First-principles data

Within optB86b-vdW, Ta2Mn3Al in P4/mmm is found to have a calculated band gap E_g of 0.0 eV.

VRh8 in I4/mmm was studied in DFT-HSE06, where its calculated band gap E_g equals 0.0 eV.

NiPtZn10 in Imm2 was studied in DFT-PBEsol, where its calculated band gap E_g equals 0.0 eV.

Within DFT-PBEsol, Ta3W13 in Amm2 (at 7.5 GPa) is found to have a calculated band gap E_g of 0.0 eV.